## bare (110)-oriented tungsten surface, surface W atom (bonded to 10 W, and to C and Co of the adsorbate; level with the adsorbate-free surface's top heavy atom) beside reacted CoCp(CO)2 (split into C6H5CoO (on W) and CO (on W)), surface coverage 0.88 nm⁻²
RPBE ΔSCF on r2SCAN+rVV10 geometries results
remark: its lab check passed, but had no case like this; other products may be lower
core-level W 4f7/2 binding energy (from the Fermi level, calibrated to one measured line): 31.31 eV
core-level W 4f7/2 binding-energy shift (relative to the substrate's own line): -0.09 eV